formula  system  method  remark  surface stress along the 5.43 Å cell edge (tensile positive) [N/m]  surface stress τ transverse to the 5.43 Å unit-cell edge (τ > 0 tensile) [N/m]  magnitude of the surface shear stress along the 5.43 Å cell edge [N/m]
unsupported (100) thin film of fluorite-structured CeO<sub>2</sub> (Fm-3m) with 6 cation layers  after adsorption of 1 H<sub>2</sub>O per 29 Å² on each of the two surfaces  r²SCAN+rVV10  not checked against measurements  -0.21  -0.22  0.71